With MACE-MPA-0 (machine-learned potential), we obtain for a neutral O-site vacancy (V_O) (next to 2 Ga and 1 In) in indium gallium aluminum oxide (InGa2AlO6) in Cm (30-atom cell, μi = μi(pure element)) a formation enthalpy of 3.42 eV.